{"compound": "Li3Tl12SF14", "space_group": "P1", "method": "LMBJ", "maximum local spin moment [μB]": 0.425}
{"compound": "ordered BaSe0.25Te0.75", "space_group": "Pmmm", "system": "point defect V(Ba) (q = 0) (site 1 of 3), 32 atoms per supercell, pure elements as reference", "method": "WC", "remark": "doubtful: it includes the strain energy of another functional's geometry", "energy of formation [eV]": 6.56}
{"compound": "KIrS2 (11-20)", "space_group": "R-3m", "system": "9.3 Å slab", "method": "HSE06", "ionisation energy [eV]": 3.98}
{"compound": "RhCo2Ni9", "space_group": "P4/mmm", "system": "point defect V(Ni) (q = 0) (site 2 of 4), supercell size: 48 atoms", "method": "PBEsol", "density of states N(E) averaged over approximately EF ± 0.4 eV [states/eV per atom]": 1.443, "near-EF spin polarization [%]": -59.35, "net μ_spin per cell [μB]": 40.01, "maximum local spin moment [μB]": 1.843}
{"compound": "MgAg12Sn3", "space_group": "P4/mmm", "system": "point defect V(Ag) (q = 0) (site 4 of 5), 32 atoms per supercell, pure elements as reference", "method": "r²SCAN", "energy of formation [eV]": 0.65}
{"compound": "ordered Cd0.75Zn0.25S0.75Te0.25", "space_group": "P3m1", "system": "point defect Te(S) (q = 0) (next to 4 Cd), 32 atoms per supercell, pure elements as reference", "method": "mBEEF", "remark": "doubtful: it includes the strain energy of another functional's geometry", "energy of formation [eV]": 0.78}
{"compound": "Sc2SiS", "system": "(11-20) slab, t_film ≈ 7 Å, surface ∥ parent {110}_cubic, outermost Sc → In", "method": "PBEsol", "work function φ [eV]": 4.15}
{"compound": "Cd5HgS4Te2", "space_group": "P1", "system": "point defect As(S) (site 3 of 4), 1 out of 16", "method": "PBEsol", "ΔE_sub [eV]": 1.86}
{"compound": "ordered Sn0.4Ge0.6", "space_group": "C2/m", "system": "point defect B(Ge) (site 2 of 3), 1 out of 18", "method": "optPBE-vdW", "density of states N(E) averaged over approximately EF ± 0.4 eV [states/eV per atom]": 0.129}
{"compound": "InAl2AsSb2", "space_group": "Imm2", "method": "r2SCAN+D4", "theoretical widest DOS gap near the Fermi level EF [eV]": 1.250, "theoretical gap between the highest occupied and lowest unoccupied levels [eV]": 1.250}
{"compound": "IrNi5 (10-10)", "space_group": "P-62m", "system": "15.0 Å slab", "method": "r²SCAN", "density of states N(E) averaged over approximately EF ± 0.2 eV [states/eV per atom]": 1.167, "near-EF spin polarization [%]": -71.99, "maximum local spin moment [μB]": 0.956}
{"compound": "Ti2InS (11-20)", "space_group": "R3m", "system": "10.0 Å slab", "method": "r²SCAN", "work function φ [eV]": 3.58}